Computed values

formula	symmetry	functional	volume [Å³ per atom]
BiIn₄Sb₃	P4̄3m	DFT-r2SCAN	36